Simulation summary

| formula | symmetry | functional | remark | lowest q = 0 optical phonon frequency ν<sub>opt</sub> (minus sign if imaginary) [cm^-1] |
|---|---|---|---|---|
| Co<sub>2</sub>Ir<sub>3</sub> | #166 | DFT (PBEsol) | - | 67.48 |
| LaH<sub>2</sub>Cl | #166 | rVV10 | - | 49.51 |
| Co<sub>5</sub>Zr<sub>4</sub>Sc | #123 | DFT (PBEsol) | - | 48.14 |
| Zn<sub>3</sub>Hg<sub>2</sub>S<sub>5</sub> | #44 | PET-OMat-S (machine-learned potential) | - | 24.50 |
| Zn<sub>2</sub>PdZr<sub>2</sub> | #127 | MACE-MPA-0 (machine-learned potential) | doubtful: it relaxed to a cell whose proportions differ from the given one's by over 8% | -27.81 |
| Sc<sub>3</sub>O | #182 | DFT (PBEsol) | - | 149.1 |
| AlGeP | #156 | PET-OMAD-S+D3(BJ) (machine-learned potential) | - | 65.21 |
| Ni2GaP | P21/c | MACE-MPA-0 (machine-learned potential) | - | 92.12 |
| BaHAt | P4/nmm | DFT (PBEsol) | - | 50.71 |
| NbZr<sub>2</sub>Hf<sub>2</sub>N<sub>5</sub> | #107 | MACE-MPA-0 (machine-learned potential) | - | 67.95 |
| Cd<sub>5</sub>SeTe<sub>4</sub> | #44 | bond-order (force field) | - | 40.84 |
| HfTiSnS6 | R3 | rVV10 | - | 47.34 |
| Ba3Pd3Cu | C2/m | MACE-MPA-0 (machine-learned potential) | - | 32.84 |
| Rh<sub>3</sub>BSn | #127 | SevenNet-0 (machine-learned potential) | - | 39.70 |
| SnZnBa<sub>2</sub> | #225 | DFT (PBEsol) | - | 59.01 |
| ZnPtSr | #129 | DFT (PBEsol) | - | 65.76 |
| Fe5Co2 | R-3m | EAM (force field) | - | 152.5 |
| Co<sub>4</sub>HfAs<sub>2</sub> | #136 | PET-OMat-S (machine-learned potential) | - | 65.55 |
| MnFe4Co | P3m1 | DFT (PBEsol) | - | 108.9 |
| Zn5Se3Te2 | R3m | PET-OMat-S+D3(BJ) (machine-learned potential) | - | 30.20 |
| Zn<sub>2</sub>CdMgO<sub>4</sub> | #119 | MACE-MPA-0 (machine-learned potential) | - | 99.34 |
| PdAuIn2 | P-3m1 | DFT (PBEsol) | - | 93.65 |
| InZr<sub>3</sub> | #194 | MACE-MPA-0 (machine-learned potential) | - | 61.66 |
| Hf5C4N | Immm | DFT (PBEsol) | - | 104.4 |